The reaction Ge-Se + HF → Ge-F + H-Se of one molecule with one Ge-Se bond in glassy GeSe (at one 2.4 Å bond picked as typical, with the attacked Ge bonded to 2 Se and 2 Ge, and the leaving Se to 2 Ge at an angle of 96° to the bond, in the product) was studied in r²SCAN+rVV10 (remark: a learned potential made the glass; the attacked bond doesn't fully break), where its q_Bader(attacked Ge) equals 0.87 e, its partial charge (Bader) on the leaving Se equals -0.26 e, its partial charge (Bader) on the molecule's F equals -0.77 e and its q_Bader(transferred H) equals 0.07 e.